{"formula": "hafnon (hafnium(IV) silicate)", "case": "pair made of nitrogen on the oxygen site and titanium on the hafnium site, charge 0, spin 1/2, about Cs symmetry, nucleus: Ti with 7 O at 2.01 to 2.27 Å and 1 N at 2.06 Å, part of the defect, 2.06 Å from the atom with the most spin", "xc": "HSE06 hybrid DFT", "remark": "transition-metal guests' couplings missed their lab check", "A_iso(⁴⁷Ti) [MHz]": 4.25, "⁴⁷Ti anisotropic hyperfine coupling b (A∥ = a + 2b) [MHz]": -0.39}
{"formula": "amorphous SiO2 surface carrying 4.1 × 10¹⁴ OH/cm²", "case": "band of the Si-O stretch of O bonded to Ru and Si (the higher in wavenumber of 2 such; one mode per cell) at the reacting site after the step O-H* + O-Ru(EtCp)* → (O)2Ru* + EtCpH (earlier: Ru(EtCp)(dmpd) binds at O-H and loses dmpd as Hdmpd; dmpd = 2,4-dimethylpentadienyl), 1.5 nm² cell", "xc": "rev-vdW-DF2", "remark": "not checked against measurements; one small patch, and a learned potential made the glass; the product may have lower forms", "surface-normal component of the infrared intensity per cell [km/mol]": 83}
{"formula": "O vacancy with added 2 H near the interface of amorphous Al2O3 on ZnO(11-20)", "case": "0.5 Å into the amorphous Al2O3 from interface 1", "xc": "r2SCAN meta-GGA", "remark": "one site in one model; a lower structure may be missing; not checked against measurements", "defect passivation energy with a reservoir of H2 molecules and a mid-gap Fermi level in ZnO (negative for an exothermic reaction) [eV]": -0.71}
{"formula": "amorphous In-Zn oxide (In:Zn = 2:1)", "case": "O atom (bonded to 3 In and 1 Zn at 1.91 to 2.33 Å), defect-free, quenched sample 6", "xc": "r2SCAN meta-GGA", "remark": "such values missed their lab check; a learned potential made the glass", "C_Q(¹⁷O) [MHz]": 2.90, "EFG asymmetry parameter η": 0.70}
{"formula": "atomic Cl adsorbed on Si-terminated NbSi2(10-12) precovered with 16.3 F per nm²", "case": "1.53 nm² cell", "xc": "RPBE//rev-vdW-DF2", "remark": "the same calculation in rev-vdW-DF2 missed its lab check on clean surfaces; the surface itself rearranges; the layer has a lower arrangement that the search missed; may include a further rebuilding of the surface", "energy of adsorption (negative = exothermic) [eV]": -2.11}
{"formula": "the reaction CH3CHCH2* → CH3CHCH* + H* on Si/Ti-terminated Ti5Si3(0001)", "xc": "r2SCAN+rVV10//rev-vdW-DF2", "remark": "the same calculation in rev-vdW-DF2 missed its lab check; run without spin, with rev-vdW-DF2's change with spin added; the program warned about an electronic state", "energy barrier for the surface reaction from the adsorbed initial state [eV]": 0.71, "apparent activation barrier, referenced to the gas-phase reactant [eV]": -1.30}
{"formula": "amorphous In-Ga-Zn-O (In:Ga:Zn = 2:1:2)", "case": "metal with a share of the trapped electrons at an O vacancy holding one H (charge -1; with two electrons trapped on metals)", "xc": "HSE06 ΔSCF on r2SCAN geometries", "remark": "not checked against measurements; a learned potential made the glass; without the cell's charged background, about 0.2 eV higher per unit of positive charge; most sites may ionize in a larger cell; some sites aren't minima in HSE06; some sites include a lasting rearrangement of the glass; most sites are probably less stable than at charge +1", "site-averaged In 3d CLS in 3-fold oxygen coordination (6 sites, site BE minus mean In BE in the defect-free film) [eV]": -0.41, "site-averaged In 3d CLS in 4-fold oxygen coordination (13 sites, site BE minus mean In BE in the defect-free film) [eV]": -0.31, "mean core-level binding-energy shift ΔEB of In 3d (3 sites bonded to 4 O and 1 H, zero at the In average of the defect-free film) [eV]": -0.16, "site-averaged In 3d CLS in 5-fold oxygen coordination (5 sites, site BE minus mean In BE in the defect-free film) [eV]": -0.54}
{"formula": "clean C54-TiSi2(001) slab", "case": "surface Ti atom (bonded to H and 8 Si, and to C of the adsorbate; level with the adsorbate-free surface's top heavy atom; one of 2 alike) beside intact adsorbed Ta(NMe2)5, coverage 0.64 per nm²", "xc": "r2SCAN+rVV10", "remark": "the thin slab distorts; the surface is metastable, as it has a lower form; at best metastable, as a reacted form is lower", "d(Ti–H) [Å]": 2.20, "smallest bond length d(Ti–Si) [Å]": 2.54, "d_max(Ti–Si) [Å]": 2.90, "Ti–C(ads) bond length [Å]": 2.72}